First-principles data

At the r2SCANh level, Sb32O47Se (P1) shows a calculated band gap in the presence of spin-orbit coupling of 2.90 eV, a ρ_calc of 5.54 g cm⁻³ and a formation energy with respect to competing phases of 30 meV atom⁻¹.